{"compound": "CaScB12", "space_group": "P4/mmm, tetragonal", "method": "DFT-r2SCAN", "reflectance at 450 nm [%]": 32, "reflectance at 550 nm [%]": 32, "reflectance at 633 nm [%]": 30, "reflectance at 650 nm [%]": 29}
{"compound": "Ni7Ga2Ge2", "space_group": "P-6m2", "method": "DFT-r2SCAN", "reflectance at 450 nm [%]": 39, "reflectance at 550 nm [%]": 50, "reflectance at 633 nm [%]": 56, "reflectance at 650 nm [%]": 57}